Computed values

With r2SCAN meta-GGA, we obtain for In4AlAsSb4 (R3m) a ρ of 5.330 g cm⁻³, a mean nearest-neighbour (NN) spacing of 2.745 Å, a unit-cell parameter a of 4.516 Å, a cell length c of 55.48 Å and a mean As-site bond distance (CN = 4) of 2.676 Å.